{"compound": "free-standing rs-MgO(210) (bulk space group Fm-3m, thickness of 16 cation layers)", "system": "2×1 cell, with 2 H2O taken up on each face per 39 Å² cell", "method": "r2SCAN+rVV10", "remark": "not checked against measurements; sensitive to the arrangement of H", "absolute difference in E_vac between the top and bottom surfaces [eV]": 0.01, "IE shift vs. bare film (from bulk Ev, avg. of both faces) [eV]": -0.52}
{"compound": "free-standing (112) slab of tetragonal (P42/nmc) ZrO2 with 8 cation layers", "system": "indexed on a 3.6 × 3.6 × 5.2 Å cell, with 4 H2O taken up on each face per 37 Å² cell", "method": "r2SCAN+rVV10", "remark": "not checked against measurements; it may have no barrier to the lower form; sensitive to the arrangement of H; only metastable", "absolute difference in E_vac between the top and bottom surfaces [eV]": 0.01, "IE shift vs. bare film (from bulk Ev, avg. of both faces) [eV]": 0.10}
{"compound": "free-standing (100) slab of tetragonal (P42/nmc) Hf0.5Zr0.5O2 with 8 cation layers", "system": "indexed on a 3.6 × 3.6 × 5.2 Å cell, Hf and Zr in alternate planes, with 3 × (O replaced by NH) on each face per 37 Å² cell", "method": "r2SCAN on r2SCAN+rVV10 geometries", "remark": "not checked against measurements; it may have no barrier to the lower form; sensitive to the arrangement of H; only metastable", "absolute difference in E_vac between the top and bottom surfaces [eV]": 0.00}
{"compound": "a free-standing (0001) film of 8 cation layers cut from α (corundum, R-3c) Al2O3", "system": "indexed on a 4.8 × 4.8 × 13.0 Å cell, with 1 HF taken up on each face per 20 Å² cell", "method": "r2SCAN+rVV10", "remark": "not checked against measurements; sensitive to the arrangement of H", "absolute difference in E_vac between the top and bottom surfaces [eV]": 0.00, "IE shift vs. bare film (from bulk Ev, avg. of both faces) [eV]": 2.98}